Calculated properties

Within r2SCAN+rVV10, a C atom (in CH3; bonded to 3 H, and to 3 Ta of the surface) of reacted Pt(MeCp)Me3 (split into C8H13Pt (on Ta) and CH3 (on Ta)) on bare (110)-oriented tantalum surface (coverage 0.81 per nm²) (remark: other products may be lower) is found to have a minimum bond distance r_min(C–H) of 1.11 Å, a longest C–H bond length of 1.12 Å, a closest C–Ta contact distance to the surface of 2.34 Å, a maximum bond length r_max(C–Ta_surf) of 2.49 Å and a height above the topmost non-hydrogen atom of the adsorbate-free surface of 1.8 Å.

Within r2SCAN+rVV10, wurtzite ZnO with Ce on 4.17% of the cation sites and compensating vacancies on 4.17% of the cation sites (stress-free, one quasi-random Zn44Ce2O48 cell) (remark: this method missed its lab check) is found to have an εxx^∞ (x ⊥ c) of 4.40 and an ion-clamped dielectric constant parallel to c of 4.53.